OsHBr₂Cl₄ in C2/m, (100)-plane biaxial strain: -2% | r2SCAN+D3(BJ) | atomic volume: 24 Å^3/atom
K₂SnCl₄I₂ in I4/mmm | PBEsol+D3(BJ) | calculated Eg (direct): 1.028 eV